According to PBEsol, the silicon impurity atom on the (110) facet of W (No. 229) (surface: vicinal (5 4 -1), unreconstructed, step direction: [1-11], terrace width: 11.6 Å, coverage: 1 Si per 8.2 Å of step, site: step-attached adatom) has a height above the unrelaxed step edge of -0.33 Å, an offset from the unrelaxed step edge towards the lower terrace of 2.38 Å and a shortest Si-W distance of 2.52 Å. According to PBEsol, adsorbed atomic H on the (111) surface of Co (Fm-3m) (unreconstructed, with the B step (close-packed, with a triangular microfacet), on the vicinal (332) surface with terraces 11.3 Å wide, one H per 7.3 Å of step, with H at the step, in an fcc hollow, bonded to 1 Co of the step's foot and 2 Co of the terrace) has a height above the unrelaxed step edge of -1.00 Å, an offset from the unrelaxed step edge towards the lower terrace of 2.16 Å and a shortest H-Co distance of 1.69 Å. According to PBEsol, H atom adsorption on the (110) surface of AlNi (No. 221) (unreconstructed stepped (5 4 -1) slab, [1-11]-oriented steps, terraces 10.5 Å wide, one H adatom every 9.9 Å along the step, bound to 1 Ni at the step base and 1 terrace Ni) has a height above the unrelaxed step edge of -1.11 Å, an offset from the unrelaxed step edge towards the lower terrace of 2.58 Å and a shortest H-Ni distance of 1.67 Å. At the PBEsol level, adsorbed atomic N on the (111) surface of Rh (Fm-3m) (unreconstructed, with the B step (close-packed, with a triangular microfacet), on the vicinal (332) surface with terraces 12.3 Å wide, one N per 8.0 Å of step, with N at the step, in an fcc hollow, bonded to 2 Rh of the terrace and 1 Rh of the step's foot) shows a height above the unrelaxed step edge of -0.97 Å, an offset from the unrelaxed step edge towards the lower terrace of 2.39 Å and a shortest N-Rh distance of 1.91 Å.